Simulation summary

amorphous InGaZnO4 generated with a cooling rate of 270 K/ps, H atom (neighbours Zn at 1.65 Å (which has 3 O), Ga at 1.70 Å (4 O); nearest O at 2.43 and 2.44 Å) at an O vacancy holding one H (charge 0; as H on metal; the missing O was bonded to 1 In, 1 Ga and 1 Zn; nearest metals Zn at 1.4 Å, Ga at 2.0 Å, In at 3.0 Å, In at 3.2 Å and Ga at 3.3 Å)
functional: DFT (r2SCAN)
remark: not checked against measurements; a learned potential made the glass; it may ionize in a larger cell; this form is never the stable one in HSE06
A_iso(¹H): 14.5 MHz
principal ¹H hyperfine coupling constant of least magnitude: 13.3 MHz
principal hyperfine parameter Aii of ¹H (second largest in magnitude): 14.0 MHz
¹H hyperfine coupling tensor principal component (largest in magnitude): 16.3 MHz